Calculated properties

| formula | case | functional | remark | Bader charge on Hf in the ground state [e] | Bader charge of Hf with the core hole (hole charge included) [e] |
|---|---|---|---|---|---|
| amorphous HfO2 with a surface OH density of 6.7 nm⁻² | surface Hf atom (bonded to 6 O, and to O of the adsorbate; 1.5 Å below the adsorbate-free surface's top heavy atom) beside intact adsorbed HCHO, coverage = 0.84/nm2 | r2SCAN on r2SCAN+rVV10 geometries | one small patch, and a learned potential made the glass; at best metastable, as a reacted form is lower; a bond of the surface opens | 2.65 | 2.79 |